When Hf3CuN3Se2 [R-3m] is calculated with DFT (r2SCAN), the incompressibility is 157 GPa. When CdSb2O6 [P-31m] is calculated with DFT (r2SCAN), the incompressibility is 128 GPa. When InCa3Te4 [P4/nmm] is calculated with DFT (r2SCAN), the incompressibility is 40 GPa. We ran DFT (r2SCAN) on Au5Ag6Pt19B4 [Cm] and found that its incompressibility is 198 GPa. When Li2O [Pnma] is calculated with DFT (r2SCAN), the incompressibility is 81 GPa. Experiment gives Li2O (Pnma) a bulk modulus of 188 GPa (anti-cottunite). When Co8Se3S13 [R3] is calculated with DFT (r2SCAN), the incompressibility is 112 GPa. When CrSiTeO8 [C222_1] is calculated with DFT (r2SCAN), the incompressibility is 23 GPa. We ran r2SCAN+U on W4RuMg3O16 [P-1] and found that its incompressibility is 164 GPa. When Mn3H13P7O17 [P1] is calculated with r2SCAN+U+rVV10, the incompressibility is 10 GPa. When Al2Sr5Sb6 [Pbam] is calculated with r2SCAN+rVV10, the incompressibility is 40 GPa. Experimentally, Al2Sr5Sb6 (Pnma) has a bulk modulus of 37.2 GPa (speed of sound). We ran DFT (r2SCAN) on Au2Hf [I4/mmm] (no spin) and found that its incompressibility is 170 GPa. When AlTaN2 [P63/mmc] is calculated with DFT (r2SCAN), the incompressibility is 321 GPa. We ran DFT (PBEsol) on Nb2InC [R-3m] and found that its incompressibility is 164 GPa. We ran r2SCAN+rVV10 on NaMg2GaTe4 [Pnma] and found that its incompressibility is 15 GPa. We ran DFT (r2SCAN) on 2H-TaSe2 [P6_3/mmc] and found that its incompressibility is 34 GPa. As measured, TaSe2 (phase not stated) has a bulk modulus of 44 GPa. When Ru4BaP3 [P4/mmm] is calculated with DFT (r2SCAN), the incompressibility is 117 GPa. We ran DFT (r2SCAN) on Sc14Pb2N10S3 [P-6m2] and found that its incompressibility is 133 GPa. We ran DFT (r2SCAN) on Sn2AgPd5 [Pbam] and found that its incompressibility is 149 GPa. We ran DFT (PBEsol) on Nb2Ge [Pnma] and found that its incompressibility is 193 GPa. When Ga3SbCl6 [P2_1] is calculated with r2SCAN+rVV10, the incompressibility is 10 GPa. We ran DFT (r2SCAN) on Zr3Si4Se [Pmmn] and found that its incompressibility is 124 GPa. We ran DFT (r2SCAN) on SiO2 [C2/m] and found that its incompressibility is 34 GPa. Measurements on SiO2 (amorphous, fused quartz) find a bulk modulus of 36.5 GPa. When ordered Hf0.2Ti0.8N [C2/m] is calculated with DFT (r2SCAN), the incompressibility is 278 GPa. When La2WO6 [Ccce] is calculated with DFT (r2SCAN), the incompressibility is 105 GPa.